Simulation summary

We ran r2SCAN on ZrZn12PbBa12S28 (121) (I4/m) and found that its surface energy per unit area is 0.51 J m⁻².
When the (11-22) surface of Sc2BAs3O12 (P63/m) is calculated with r2SCAN (remark: perhaps lowered by a distortion), the surface energy per unit area is 0.97 J m⁻².
When Pd4Mn (121) (I4/m) is calculated with r2SCAN, the surface energy per unit area is 1.50 J m⁻².
When the (0001) surface of Cs2Ag (P-3m1) is calculated with r2SCAN+rVV10, the surface energy per unit area is 0.10 J m⁻².
When Co8V5Ti3Li3Si8 (10-11) (R3m) (no spin) is calculated with r2SCAN, the surface energy per unit area is 2.13 J m⁻².
When Al3SbP2 (001) (P-421m) is calculated with r2SCAN+rVV10, the surface energy per unit area is 0.98 J m⁻².
When the (311) surface of Hf2ReZn (Fm-3m) is calculated with PBEsol, the surface energy per unit area is 2.36 J m⁻².
When Mg2PI (001) (Pna21) is calculated with r2SCAN (remark: perhaps lowered by a distortion), the surface energy per unit area is 0.41 J m⁻².
We ran r2SCAN on the (210) surface of K2MgH4 (Pnma) and found that its surface energy per unit area is 0.25 J m⁻².
We ran r2SCAN on the (010) surface of InGaN2 (Pna21) and found that its surface energy per unit area is 1.68 J m⁻².
When In6Tl5KSe12 (110) (P4/nbm) is calculated with r2SCAN+rVV10, the surface energy per unit area is 0.38 J m⁻².
When the (10-14) surface of Hf3C (R-3m) is calculated with r2SCAN, the surface energy per unit area is 1.92 J m⁻².